Task: estimate the r2SCAN+rVV10 result for an F atom (bonded to Mo, and to Hf of the surface; one of 3 alike) of intact adsorbed MoF6 on monoclinic HfO$_2$($\bar{1}$11) hydroxylated to 2.3 bridged and 2.3 terminal OH groups/nm² (adsorbed at an areal density of 0.76/nm²) (remark: partly dissociated, with a bond stretched by over 18%).
Answer: bond length F-Mo 2.13 Å, bond length F-Hf (to the surface) 2.08 Å and height above the adsorbate-free surface's top heavy atom 0.5 Å

Task: estimate the r2SCAN+rVV10 result for an F atom (bonded to Mo, and to Ti of the surface; accepting an H bond from O; one of 3 alike) of intact adsorbed MoF6 on TiN(111) covered by 2/3 ML O + 1/3 ML OH, both on the N sites that continue the bulk lattice (adsorbed at an areal density of 1.08/nm²) (remark: an idealized termination; may be in another magnetic state; a bond of the surface opens).
Answer: bond length F-Mo 2.12 Å, bond length F-Ti (to the surface) 2.02 Å, hydrogen-bond length from H to its acceptor (accepted from O) 1.76 Å and height above the adsorbate-free surface's top heavy atom 2.0 Å

Task: estimate the r2SCAN+rVV10 result for an F atom (in F5Mo; bonded to Mo; one of 2 alike) of the adsorbed product of the step MoF6 → MoF5* + F* on bare α-Al2O3(0001) (coverage 0.73 per nm²) (remark: the product may have lower forms).
Answer: bond length F-Mo 1.84 Å and height above the adsorbate-free surface's top heavy atom 3.1 Å

Task: estimate the r2SCAN+rVV10 result for an F atom (in F6Mo; bonded to Mo; one of 3 alike) of reacted MoF6 (turned into F6MoO (with O from the slab, on In and Zn)) on InGaZnO$_4$ (amorphous, 6.9 surface OH per nm²) (adsorbed at an areal density of 0.86/nm²) (remark: one small patch, and a learned potential made the glass; the surface is metastable, as it has a lower form; other products may be lower).
Answer: bond length F-Mo 1.85 Å and height above the adsorbate-free surface's top heavy atom 2.6 Å